When Li₆PbSi (space group P4/mmm) is calculated with r2SCAN meta-GGA, the highest zone-centre vibrational wavenumber excluding the longitudinal-optical (LO) shift is 415 1/cm, the min. optical phonon freq. is 99 1/cm and the RMS phonon frequency is 279 1/cm.